DFT results

We ran HSE06 on r2SCAN geometries on an O atom (bonded to 2 In and 1 Zn; 3.57 Å from the defect) at an O vacancy (charge 0; the missing O was bonded to 2 Ga and 3 Zn; nearest metals Zn at 1.7 Å, Ga at 1.7 Å, Ga at 2.3 Å, Zn at 2.4 Å and Zn at 2.5 Å) in low-density a-InGaZnO₄ model with ρ = 5.53 g·cm⁻³ (remark: such values missed their lab check; a learned potential made the glass) and found that its ¹⁷O quadrupolar coupling constant C_Q is 5.38 MHz.